First-principles data

[DFT (PBEsol)] Ti₂HfZn (space group I4/mmm), at the lattice parameters of Ti₂NbZn: electrical resistivity at 300 K = 39.0 μΩ·cm